Formula & Symmetry & System & Functional & Remark & Result \\
\hline
BaS & P6$_3$/mmc & shear strain of +2.25% between the [0001] and [11$\bar{2}$0] directions & OFR2 & - & strain-induced change in total energy 1.324 meV atom⁻¹; shear stress σ$_s$ 0.602 GPa \\
Ag$_6$AsPS$_6$ & R3 & at 0.5 GPa & vdW-DF2 & - & volume per atom 24 Å³/atom \\
InIrY & C2/m & - & PET-OMat-S (machine-learned potential) & doubtful: it relaxed to a cell whose proportions differ from the given one's by over 8% & bulk modulus K 76 GPa \\
ordered YP$_{0.2}$As$_{0.8}$ & Immm & - & PBEsol & - & DOS near E$_F$ (about ±0.2 eV) 0.116 states/eV per atom \\
CoRuVSi$_3$ & Pmm2 & - & HSE06 & doubtful: it includes the strain energy of another functional's geometry & E$_f$ -0.4 eV per atom \\
BaPtTeS6 & P-31c & - & PBEsol & - & electron band mass 1.88 m0 \\
Au2InBi2 & P21/m & -1.6% biaxial strain in the (100) plane & PBEsol & - & volume per atom 25 Å³/atom \\
Ni$_2$CrMg$_5$O$_8$ & P4/mmm & - & PBEsol & - & DOS near E$_F$ (about ±0.4 eV) 0.213 states/eV per atom; spin polarization P close to the Fermi level -39.67 %; Hill shear modulus 92.18 GPa; Young's modulus (Voigt–Reuss–Hill average) 235.1 GPa; elastic modulus C$_{11}$ 281.1 GPa; elastic modulus C$_{12}$ 115.9 GPa \\
W$_2$Nb$_2$CN$_2$ & P1 & - & HSE06 & doubtful: it includes the strain energy of another functional's geometry & energy relative to the ordered Imm2 structure -19.94 meV atom⁻¹ \\
Ga$_2$MgS$_4$ & R3m & - & optB88-vdW & - & calculated E$_g$ 0.4 eV \\
ordered IrGa$_{0.2}$Al$_{0.8}$ & P4/mmm & - & PET-OMat-S (machine-learned potential) & - & E$_f$ -0.8 eV per atom \\
AlAuS$_2$ & I$\bar{4}$2d & - & HSE06 & - & lowest optical-branch frequency at the BZ center (negative for an imaginary mode) -31.11 1/cm \\
VMo2TaSe8 & P3m1 & - & rev-vdW-DF2 & - & calculated E$_g$ 0.0 eV \\
Ag$_2$AuMg$_3$ & P4/mmm & - & SevenNet-0 (machine-learned potential) & without LO-TO splitting & highest optical phonon frequency at Γ 234 1/cm \\
cubic Laves phase Fe$_2$La & - & - & SevenNet-l3i5 (machine-learned potential) & - & E$_f$ 0.0 eV per atom \\
InAsS$_2$ & C2/m & - & vdW-DF3-opt1 & doubtful: it includes the strain energy of another functional's geometry & E$_f$ -0.4 eV per atom \\